CrCu$_{2}$S$_{4}$ (I-42m, No. 121), 2D slab, 2 layers thick by DFT-HSE06 => CBM depth below vacuum 4.77 eV
TlY$_{2}$RbS$_{4}$ (11-20) (P-6m2, No. 187), 10.0 Å slab by DFT-PBEsol => CBM depth below vacuum 2.29 eV
ZnTlLiSe$_{2}$ (010) (C2/m, No. 12), 8.3 Å slab by DFT-r2SCAN => CBM depth below vacuum 2.81 eV
Hf2TiS6, neutral S-on-Hf antisite in a sheet, 36-atom cell by mBEEF (remark: doubtful) => CBM depth below vacuum 5.45 eV